Simulation summary

HISS run on cubic gallium(III) phosphide, hafnium-on-gallium substitution, net spin 1 μB at charge 0 and 2 μB at charge -1 (remark: such values missed their lab check) finished: vertical photoionization energy for electron emission from charge state -1 = 0.19 eV, vertical emission energy for radiative capture of a hole by the defect in charge state -1 = 2.35 eV, vertical hole photoionization energy of the defect in charge state 0 = 2.49 eV
DD-RSH-CAM run on orthorhombic Sb2Se3 (Pnma), interstitial W (remark: a lower state may be missing; spin-orbit coupling matters here, and is left out; less sure for a partly filled d or f shell; a charge may not be stable; this method missed its lab check) finished: transition level ε(2−/3−) measured from the VBM = 1.20 eV, transition level ε(2−/3−) measured down from the CBM = 0.18 eV, transition level ε(3−/4−) measured from the VBM = 1.23 eV, transition level ε(3−/4−) measured down from the CBM = 0.14 eV
r2SCAN+rVV10 run on silicon-rich a-SiN:H ([H] = 13 at.%, cell composition Si52N56H16), reaction Si-H + HCl → Si-Cl + H2 of one molecule with one Si-H bond, at one 1.48 Å bond picked as typical, with the attacked Si bonded to 1 H, 2 N and 1 Si, and the leaving H to 1 Si (remark: barely checked against measurements; the glass is a bond-switching model; probably about 0.2 eV too low, to judge by coupled cluster on molecules; the highest of 2 saddles; a higher saddle may lie on the way) finished: ΔE‡ (relative to the separated gas molecule and glass) = 1.46 eV, activation energy Ea from the lowest-energy pre-reaction state at the bond = 1.01 eV
optB86b-vdW on r2SCAN geometries run on hafnium diboride (P6/mmm), dissolved Li, rich limits set by the pure elements or spontaneous vacancies, ignoring other compounds (remark: the same calculation in r2SCAN missed its lab check; may not be converged with the cell's size; this route is in doubt) finished: Hf-rich equilibrium activation enthalpy of diffusion via V_Hf, with its most stable site as the zero of energy = 10.14 eV, Q (V_Hf mechanism, equilibrium, B-rich, from the most stable site) = 7.02 eV